1. RuAl(110) (clean surface), surface Ru atom (bonded to H, 6 Al and 4 Ru, and to C and In of the adsorbate; 0.2 Å above the adsorbate-free surface's top heavy atom; one of 2 alike) beside intact adsorbed InMe3, coverage 1.00 per nm²: PBEsol ΔSCF on r2SCAN+rVV10 geometries (remark: its lab check passed, but had no case like this; at best metastable, as a reacted form is lower) Ru 3d5/2 core-level shift with respect to the substrate line 0.25 eV